Calculated properties

* orthorhombic InNi4 (Immm, #71), spins alternating (010) planes: PBEsol density of states within about 0.4 eV of the Fermi level 1.535 states/eV per atom, largest spin moment on one atom 0.000 μB, energy relative to the ferromagnetic start 7.18 meV per Ni atom
* ScMn2B6 (Immm), spins alternating (110) planes: MS1 density of states within about 0.4 eV of the Fermi level 0.322 states/eV per atom, largest spin moment on one atom 1.515 μB
* orthorhombic Al4As4Ga3N3 (Imm2, #44), +6.75% shear strain between [010] and [001]: OFR2 density of states within about 0.4 eV of the Fermi level 0.116 states/eV per atom
* Sc9Al3N2 (P-3m1), +1.5% biaxial strain in the (0001) plane: r2SCAN density of states within about 0.4 eV of the Fermi level 0.787 states/eV per atom, energy relative to the unstrained cell 5.520 meV/atom, mean in-plane stress, positive in tension 3.135 GPa
* Ga3Al3N5P (Pmm2), -1% uniaxial strain along [010]: r2SCAN-L (remark: doubtful: the average over energy may be far from the value at the Fermi level itself, and can even change the other way) density of states within about 0.4 eV of the Fermi level 0.034 states/eV per atom
* monoclinic MoO5Sb (C2/c, #15), at 4 GPa: optB88-vdW density of states within about 0.4 eV of the Fermi level 0.152 states/eV per atom
* monoclinic Ge5Se7 (C2/m, #12), +1% uniaxial strain along [100]: WC (remark: doubtful) density of states within about 0.4 eV of the Fermi level 0.297 states/eV per atom
* Cd5HgO6 (C2/m), +0.8% biaxial strain in the (001) plane: r2SCAN density of states within about 0.4 eV of the Fermi level 0.251 states/eV per atom, energy relative to the unstrained cell 1.002 meV/atom, mean in-plane stress, positive in tension 1.549 GPa
* triclinic InSbSe4 (P1, #1): HISS density of states within about 0.4 eV of the Fermi level 0.271 states/eV per atom
* Cu3IrCd8 (Pm-3m): HSE06 density of states within about 0.4 eV of the Fermi level 0.348 states/eV per atom
* tetragonal CoFeRu4Sc6 (P4/mmm, #123), +1% uniaxial strain along [100]: optB88-vdW density of states within about 0.4 eV of the Fermi level 0.844 states/eV per atom, spin polarisation near the Fermi level -22.99 %, largest spin moment on one atom 1.478 μB
* Cr3GaC2 (P63/mmc): HSE06 density of states within about 0.4 eV of the Fermi level 0.398 states/eV per atom, spin polarisation near the Fermi level 46.36 %, largest spin moment on one atom 2.205 μB